DFT results

We ran HSE06 on r²SCAN geometries on an In atom (bonded to 5 O; 3.10 Å from the defect) at interstitial H (charge -1; as H on metal; nearest metals In at 1.8 Å, Ga at 2.8 Å, In at 3.1 Å, In at 3.1 Å and Zn at 3.2 Å) in a-InGaZnO₄ (low density, 4.75 g/cc) (remark: such values missed their lab check, which had only other elements; a learned potential made the glass; usually not the lowest form at this charge) and found that its ¹¹⁵In NQCC (C_Q) is 292 MHz.